V<sub>2</sub>MoMn [F-43m] by DFT-HSE06 -> volume 13 Å³ per atom